DFT results

r²SCAN run on Ti3Co2Cu in P4/mmm, biaxial ε∥ = +1.5%, (001) plane finished: lowest optical phonon frequency at Γ (imaginary shown as negative) = 113.8 cm⁻¹
r²SCAN run on Ca2RuZn3 in R-3m finished: D(E) averaged from about 0.4 eV below to about 0.4 eV above EF = 0.469 states/eV per atom
DFT-LDA run on MgYInCu in F-43m finished: D(E) averaged from about 0.2 eV below to about 0.2 eV above EF = 0.344 states/eV per atom, average vF = 7.463 10⁵ m/s
DFT-LDA run on RhAlI6 in C2 finished: formation enthalpy = -0.99 eV per atom
rVV10 run on Al5N4 in R-3m finished: average volume per atom = 9.4 Å³/atom
GGA-PBEsol run on Si2Se2SO in C2 finished: mean high-frequency relative permittivity = 5.228, isotropically averaged refractive index n(λ → ∞) = 2.287
SevenNet-l3i5 (machine-learned potential) run on Cs3Br2Cl in Cmcm finished: formation enthalpy = -1.91 eV per atom
r2SCAN+rVV10 run on ordered Hf0.5Ti0.5S2 in P-3m1, biaxial ε∥ = +2.4%, (0001) plane finished: calculated Eg^dir = 0.561 eV
r2SCAN+D3(BJ) run on AsN in Cm finished: average volume per atom = 23.3 Å³/atom
r²SCAN run on LiNbO3-type ZnTiO3 in R3c, -3% uniaxial strain along [0001] finished: average Poisson strain = 0.743 %
HSE run on Sr2Au in P-3m1 finished: D(E) averaged from about 0.4 eV below to about 0.4 eV above EF = 0.644 states/eV per atom, highest phonon frequency at q = 0 for the cell used in the calculation = 107.0 cm⁻¹
revTPSS run on Ti2P in P-62m finished: D(E) averaged from about 0.2 eV below to about 0.2 eV above EF = 1.028 states/eV per atom
GGA-PBEsol run on Mg3Y2Sc in P4/mmm (remark: without LO-TO splitting) finished: top zone-centre optical mode = 244 cm⁻¹
PET-OMat-S (machine-learned potential) run on MnCo5 in P-62m finished: lowest optical phonon frequency at Γ (imaginary shown as negative) = 171.1 cm⁻¹
rVV10 run on W3MoS2Se6 in P3m1 finished: average volume per atom = 20.6 Å³/atom
r²SCAN run on NbNi in P4/mmm, lattice parameters set to VNi values (remark: without LO-TO splitting) finished: top zone-centre optical mode = 344 cm⁻¹
DFT-LDA run on NiCuAl2 in P-6m2 finished: average volume per atom = 12.3 Å³/atom
r2SCAN+D3(BJ) run on ScCuSe2 in P-42_1m finished: lowest optical phonon frequency at Γ (imaginary shown as negative) = 73.93 cm⁻¹
PET-OMAD-S (machine-learned potential) run on V2NP in P63/mmc (remark: without LO-TO splitting) finished: top zone-centre optical mode = 595 cm⁻¹
r2SCAN+D3(BJ)-ATM run on wurtzite BeO finished: static relative permittivity = 6.9; vs experimental value: static permittivity = 6.4 (ceramic, 298 K)
PET-MAD-S 1.6 (machine-learned potential) run on KAgPCl6 in C2 finished: formation enthalpy = -0.93 eV per atom
BEEF-vdW run on Hf3STe3Se2 in P1 finished: average volume per atom = 30.0 Å³/atom
r²SCAN run on MgCuAl in Imma, P = 10 GPa finished: average volume per atom = 14.2 Å³/atom
MACE-MPA-0 (machine-learned potential) run on CsKLi2O2 in Cm finished: G_Hill = 8.69 GPa, modulus of elasticity (Hill average) = 23.53 GPa, Hill-averaged Poisson ratio = 0.353, speed of sound (longitudinal, polycrystalline) = 3.475 km/s, polycrystalline shear wave velocity = 1.655 km/s, Debye temperature from elastic constants = 207.7 K